DFT results

| Formula | Space group | Case | Method | Remark | Result |
|---|---|---|---|---|---|
| ReMo3S6Te2 | Cm | - | rev-vdW-DF2 | - | formation energy -0.69 eV per atom |
| WTiS2Se2 | P-6m2 | - | DFT (LDA) | - | volume 18.5 Å³ per atom |
| SnSrSe2 | Cm | - | B1WC | - | calculated smallest direct gap 1.061 eV |
| TiSnBa2O6 | Fm-3m | - | QSGW | - | calculated smallest direct gap 5.849 eV |
| WMoSSe3 | Pm | +1.6% uniaxial strain along [010] | r2SCAN+D3(BJ) | doubtful | mean electron effective mass 0.71 electron masses |
| B4N3P | Amm2 | - | PET-OMAD-S (machine-learned potential) | - | formation energy -0.67 eV per atom |
| MnNi7 | Fm-3m | - | DFT-PBEsol | - | density of states within about 0.2 eV of the Fermi level 1.245 states/eV per atom; spin polarisation near the Fermi level -55.18 %; largest spin moment on one atom 3.162 μB |
| Sn5C | Fmmm | - | DFT-HSE06 | - | density of states within about 0.4 eV of the Fermi level 0.231 states/eV per atom |
| CoTaSe5 | Cmcm | +0.75% uniaxial strain along [100] | PBEsol+DMFT | - | largest lasting moment of a d shell in the paramagnet 0.256 μB; largest instantaneous moment of a d shell 1.379 μB; mass enhancement of the quasiparticles 1.174 |
| Ga5InBP7 | R3m | - | DFT-r2SCAN | doubtful: the gap is so narrow that the bands may be inverted | hole mass (harmonic mean over directions) 0.350 m_e |
| Pd12Hf2TiSc | I4/mmm | -1.5% uniaxial strain along [100], other dimensions held | DFT-PBEsol | - | density of states within about 0.4 eV of the Fermi level 0.180 states/eV per atom; energy relative to the unstrained cell 3.864 meV/atom; uniaxial stress, positive in tension -5.507 GPa |
| CuMgO2 | I4mm | on the lattice of MgSnO2 | rev-vdW-DF2 | - | mean distance to the nearest neighbour 1.934 Å; mean distance from the Cu site to its 4 nearest neighbours 1.934 Å |
| In2AlF6 | C2/m | - | DFT-r2SCAN | - | volume 13.8 Å³ per atom |
| Mn2CaC2 | Fddd | no spin | DFT (LDA) | doubtful: it includes the strain energy of another functional's geometry | energy relative to the ferromagnetic start 16.32 meV per Mn atom |
| HgSb2SeSCl2 | Cm | -2% biaxial strain in the (100) plane | GW (G₀W₀@HSE06) | - | calculated band gap 2.14 eV |
| ordered AgZnAl0.5Ga0.5Se3 | P1 | - | DFT-PBEsol | - | volume 23.6 Å³ per atom |
| EuLiTeF | P4/nmm | - | DFT-r2SCAN | doubtful | mean electron effective mass 0.98 electron masses |
| BiTl3Te4 | I4/mmm | - | PET-MAD-S 1.6 (machine-learned potential) | - | volume 33.8 Å³ per atom |
| ordered MoSe0.5Te0.25S1.25 | Cm | - | rVV10 | - | bulk modulus 44 GPa |
| ZnInPTe | R3m | - | DFT-PBEsol | - | hole mass (harmonic mean over directions) 0.142 m_e |
| TlHg2La | Fm-3m | - | DFT-PBEsol | - | volume 25.6 Å³ per atom |
| NbW5Ta6 | Immm | -1.5% biaxial strain in the (001) plane, other dimensions held | DFT-r2SCAN | - | density of states within about 0.4 eV of the Fermi level 0.801 states/eV per atom; energy relative to the unstrained cell 13.84 meV/atom; mean in-plane stress, positive in tension -8.902 GPa |
| RuMoNb6 | Pmmm | - | DFT-HSE06 | doubtful: it includes the strain energy of another functional's geometry | formation energy -0.22 eV per atom |
| CdRhSr2N | P4/mmm | - | DFT-PBEsol | - | elastic constant C33 277.3 GPa; elastic constant C44 33.15 GPa; Poisson's ratio (Hill average) 0.274; longitudinal speed of sound in a polycrystal 4.381 km/s; transverse speed of sound in a polycrystal 2.444 km/s; elastic Debye temperature 288.5 K |